Task: estimate the r²SCAN+rVV10 on rev-vdW-DF2 geometries result for an ordered monolayer of the thiol C7H8S (R-SH → RS* + ½ H2, R = benzyl) on adsorbate-free Al(111) surface (areal density 4.15 nm⁻², 2-molecule supercell) (remark: this kind of calculation missed its lab check; such changes were mostly too negative; a thicker slab binds a little more weakly).
Answer: work function shift ΔΦ on coating -0.83 eV

Q: What does optB88-vdW on rev-vdW-DF2 geometries give for an ordered monolayer of the thiol C12H26S (R-SH → RS* + H*, R = dodecyl, H* on a surface anion) on pristine (1-102) face of the α polymorph of Al2O3 (areal density 4.11 nm⁻², 1-molecule supercell) (remark: this kind of calculation missed its lab check; such changes were mostly too negative)?
A: The coating-induced work function change Δφ from the vacuum level shift under flat-band conditions is 0.25 eV.

Task: estimate the r²SCAN+rVV10 on rev-vdW-DF2 geometries result for an ordered monolayer of the alkyne C6H10 (R-C≡CH → RCC* + ½ H2, R = butyl) on bare Ta(110) (3.72 molecules per nm², 2 per cell) (remark: this kind of calculation missed its lab check; such changes were mostly too negative).
Answer: work function shift ΔΦ on coating -1.02 eV

Task: estimate the rev-vdW-DF2 result for an ordered monolayer of the thiol C6H6S (R-SH → RS* + H*, R = phenyl, H* on a surface anion) on bare tetragonal SrTiO3(001), TiO2-ended (2.2 molecules per nm², 2 per cell) (remark: this kind of calculation missed its lab check; such changes were mostly too negative).
Answer: coating-induced work function change Δφ from the vacuum level shift under flat-band conditions 0.39 eV

Q: What does r²SCAN+rVV10 on rev-vdW-DF2 geometries give for an ordered monolayer of the amine C4H11N (R-NH2 → RNH2*, R = butyl) on adsorbate-free Ag(111) surface (areal density 5.56 nm⁻², 2-molecule supercell) (remark: this kind of calculation missed its lab check; such changes were mostly too negative; not every molecule is bonded to the surface)?
A: The work function shift ΔΦ on coating is -1.83 eV.

Task: estimate the rev-vdW-DF2 result for an ordered monolayer of the amine C4H11N (R-NH2 → RNH2*, R = butyl) on bare rutile GeO2(110) (areal density 4.2 nm⁻², 3-molecule supercell) (remark: this kind of calculation missed its lab check; sensitive to the slab's thickness; such changes were mostly too negative; not every molecule is bonded to the surface).
Answer: coating-induced work function change Δφ from the vacuum level shift under flat-band conditions -2.89 eV

Q: What does optB88-vdW on rev-vdW-DF2 geometries give for an ordered monolayer of the carboxylic acid C12H25NO2 (R-COOH → RCOO* + ½ H2, R = 11-aminoundecyl) on bare RuAl(110) surface (areal density 5.32 nm⁻², 2-molecule supercell) (remark: this kind of calculation missed its lab check; r2SCAN+rVV10's magnetism here may be an artefact; such changes were mostly too negative; noisy by about 0.05 eV)?
A: The work function shift ΔΦ on coating is -1.87 eV.

Q: What does r²SCAN+rVV10 on rev-vdW-DF2 geometries give for an ordered monolayer of the carboxylic acid C7HF5O2 (R-COOH → RCOO* + H*, R = pentafluorophenyl, H* on a surface anion) on bare rutile TiO2(110) (areal density 3.49 nm⁻², 2-molecule supercell) (remark: this kind of calculation missed its lab check; sensitive to the slab's thickness; such changes were mostly too negative)?
A: The coating-induced work function change Δφ from the vacuum level shift under flat-band conditions is 0.05 eV.

Q: What does r²SCAN+rVV10 on rev-vdW-DF2 geometries give for an ordered monolayer of the phosphonic acid C11H25O3P (R-PO(OH)2 → RPO3H* + ½ H2, R = undecyl) on bare Au(111) (4.58 molecules per nm², 1 per cell) (remark: this kind of calculation missed its lab check; such changes were mostly too negative; without the herringbone reconstruction)?
A: The work function shift ΔΦ on coating is -0.96 eV.